DFT results

## W₂MoAu₂Si₅ (Pmmn), compare: mixture
RPBE results
V_RPBE: 15.05 Å³/atom
E_form (GGA-RPBE): -0.241 eV/atom

## Ni2ZrSb (P63/mmc), compare: mixture
RPBE results
V_RPBE: 16.52 Å³/atom
E_form (GGA-RPBE): -0.536 eV/atom